DFT results

According to rev-vdW-DF2, RhF adsorbed on Rh(111) with a precoverage of 9.9 AlF nm⁻² (1.01 nm² cell) (remark: the layer rearranges into a higher form than its reference, and a lower one may exist; an adsorbed state may be short-lived) has a shortest bond between an Rh atom of the adsorbate and an Rh atom of the surface of 2.72 Å and a d(Rh–F) in the adsorbate of 1.96 Å.